Q: What does HSE06 hybrid DFT give for a carbon dangling bond back-bonded to three silicon atoms near the interface of SiO<sub>2</sub> with the (1-100) face of 4H-SiC (1.2 Å into the 4H-SiC from interface 2, total charge 0, reaction: C• + H2 → C-H + H) (remark: one path at one site in one model; this method missed its lab check)?
A: The activation barrier in the forward direction is 0.77 eV, the activation energy of the reverse reaction is 0.65 eV and the energy change of the reaction (products minus reactants) is 0.12 eV.

Task: estimate the rev-vdW-DF2 result for the band of the bend of OH bonded to Mg and Si (the higher in wavenumber of 2 such; one mode per cell) at the reacting site after the step Mg-O-H* + HfCl4 → Mg-O-HfCl3* + HCl (earlier: MgCp2 binds at O-H and loses Cp as CpH, then H2O replaces the grafted group's Cp with OH, releasing CpH) on hydroxylated α-cristobalite SiO<sub>2</sub>(101) (single silanols, 4.9 OH/nm²) (1.6 nm² cell) (remark: not checked against measurements; the product may have lower forms).
Answer: surface-normal component of the infrared intensity per cell 2.9 km/mol

Task: estimate the optB88-vdW//rev-vdW-DF2 result for the reaction hfac* → CF3CCHC(CF3)O* + O* on Al/Cu-terminated θ-CuAl2(101) (hfac: hexafluoroacetylacetonate) (remark: the same calculation in rev-vdW-DF2 missed its lab check; the surface itself rearranges; further bonds break past the saddle).
Answer: reaction barrier measured from the adsorbed reactant 0.36 eV

Task: estimate the ωB97M-V//PBE0-D3(BJ) result for the gas-phase reaction TiI4 + NH3 → TiI3(NH2) + HI (remark: not checked against measurements).
Answer: reaction free energy at 500 K and 1 bar 26 kJ mol⁻¹ and reaction free energy at 700 K and 1 bar 17 kJ mol⁻¹

Q: What does HSE06 on r2SCAN geometries give for a Zn atom (bonded to 4 O; 3.23 Å from the defect) at an O vacancy with one H 2.6 Å away (charge -1; as H on metal; the missing O was bonded to 3 In; the metals nearest to the vacant site are In at 1.5 Å, In at 2.0 Å, In at 2.3 Å, Ga at 3.1 Å and Zn at 3.2 Å) in a-InGaZnO (In:Ga:Zn = 2:3:1) (remark: such values missed their lab check; a learned potential made the glass; metals trap two of the electrons, and in HSE06 such forms are almost never as stable as charge +1)?
A: The ⁶⁷Zn C_Q is 27.0 MHz.

Task: estimate the PBEsol on HSE06 geometries result for a Lu–Ta defect pair (Lu<sub>Hf</sub>–Ta<sub>Hf</sub>) in monoclinic hafnium oxide (charge -1, spin 1/2, about C1 symmetry, nucleus: Hf with 7 O at 2.04 to 2.24 Å, 3.41 Å from the atom with the most spin).
Answer: integrated spin magnetization in the atom's Voronoi volume 0.013 electrons

Q: What does harmonic transition-state theory on r2SCAN+rVV10//rev-vdW-DF2 give for the reaction Rh(EtCp)(cod)* → Rh(cyclo[CCH2CH2CHCHCH2CH2CH])(EtCp)* + H* on Rh(211) precovered with 11.2 H per nm² (1.78 nm² cell, cod: 1,5-cyclooctadiene) (remark: the same calculation in rev-vdW-DF2 missed its lab check on clean surfaces' barriers; the barrier may be too high, as the path starts above the reactants' lowest state; the slab's lower magnetic state isn't used; may be too fast, as any rise to the separated fragments isn't counted)?
A: The log10 of the unblocked reaction probability per gas-surface encounter at 300 °C (no blocking by the layer) is 0.0.

Task: estimate the rev-vdW-DF2 result for the reaction IrCl(CO)3* → Ir(CO)3* + Cl* on Si-terminated IrSi(011) (axes b < a < c) precovered with 7.6 Cl per nm² (1.57 nm² cell) (remark: this method missed its lab check on clean surfaces' barriers; a bond is so stretched that an adsorbate may be little more than its pieces; the layer rearranges into a higher form than its reference, and a lower one may exist; an adsorbed state may be short-lived; it may split as it lands; the barrier may be far too high, as the path may not begin at the reactant's lowest pose).
Answer: reaction barrier measured from the adsorbed reactant 0.85 eV

Q: What does r2SCAN meta-GGA give for interstitial N<sub>2</sub> in an amorphous In–Ga–Zn oxide with atomic ratio In:Ga:Zn = 1:1:4 (remark: a learned potential made the glass; not checked against measurements; a lower hop is often missed; one hop doesn't show how mobile it is)?
A: The standard deviation σ over sites neighbouring voids of the smallest energy barrier for N<sub>2</sub> to reach another site in one jump in the 0 charge state is 0.64 eV.

Q: What does PBEsol on HSE06 geometries give for a N–Si defect pair (N<sub>C</sub>–Si<sub>C</sub>) in 4H-silicon carbide [P6<sub>3</sub>mc, hexagonal] (4H polytype, charge 0, spin 1/2, on the hexagonal site of C and the quasi-cubic site of C, about Cs symmetry, nucleus: Si with 2 C at 1.87 Å, 1 N at 1.91 Å and 1 Si at 2.17 Å, with the most spin) (remark: this charge is never the stable one)?
A: The integrated spin magnetization in the atom's Voronoi volume is 0.135 electrons.

Q: What does HSE06 on r2SCAN geometries give for a Ga atom (bonded to 4 O; 3.79 Å from the defect) at interstitial H (charge -1; as H on metal; nearest metals Zn at 1.6 Å, Zn at 1.7 Å, Zn at 2.9 Å, Zn at 3.1 Å and Zn at 3.2 Å) in amorphous In-Ga-Zn oxide (In:Ga:Zn = 1:3:6) (remark: such values missed their lab check; a learned potential made the glass; usually not the lowest form at this charge; includes a lasting rearrangement of the glass)?
A: The ⁷¹Ga QCC (C_Q) is 18.9 MHz.

Q: What does ωB97X-D3(BJ) give for gaseous CrO2(OH)(OtBu)⁺ (doublet, cation of: (tert-butoxo)(hydroxo)dioxochromium) (remark: the ion is at best metastable)?
A: The shortest Cr–O bond length (central atom to ligand) is 1.528 Å, the longest Cr–O distance from the central atom to a ligand is 1.860 Å, the smallest ∠(O–Cr–O) is 106 deg and the maximum O-Cr-O angle is 114 deg.

Q: What does DFT-LDA give for polar o-ZrO<sub>2</sub> co-doped on the cation sublattice with Ca (6.25%) and Mo (6.25%) (stress-free, one quasi-random Zr28Ca2Mo2O64 cell, uniform polarization reversal with the polar and spacer layers swapping roles) (remark: not checked against measurements)?
A: The switching barrier E<sub>b</sub> is 26.3 meV per formula unit, the energy difference between the reversed and initial states at fixed dopant positions is -2.8 meV per formula unit and the spontaneous polarisation along c, taken as half the switched charge is 56.3 μC/cm².

Q: What does RPBE on r2SCAN geometries give for La_Ru substitutional defect in amorphous Ru<sub>70</sub>Ta<sub>30</sub> (mean over sites) (remark: not checked against measurements; a learned potential made the glass; only 1 site gave a value; sites were chosen for an easy hop of the host's atom)?
A: The E<sub>m</sub> into a neighbouring V_Ru is 0.18 eV.

Task: estimate the rev-vdW-DF2 result for an ordered monolayer of the carboxylic acid C13H26O2 (R-COOH → RCOO* + ½ H2, R = dodecyl) on clean Ir(111) (4.49 molecules per nm², 2 per cell) (remark: this kind of calculation missed its lab check; such tilts were far too large).
Answer: mean θ<sub>tilt</sub> (tail axis to surface normal) 38.5 deg

Q: What does r2SCAN-D4/SMD//B3LYP-D4 with no outer waters give for the formation of [Ba(C<sub>2</sub>H<sub>3</sub>O<sub>2</sub>)(H<sub>2</sub>O)<sub>8</sub>]⁺ from [Ba(H<sub>2</sub>O)<sub>9</sub>]²⁺ and C<sub>2</sub>H<sub>3</sub>O<sub>2</sub>⁻ with release of H<sub>2</sub>O in aqueous solution (ligand, in any protonation state: acetate) (remark: the same calculation in ωB97M-V/SMD missed its lab check; the method's mean absolute error on like measurements is 10.1 log units)?
A: The log10 of the stability constant at 25 °C is 3.7.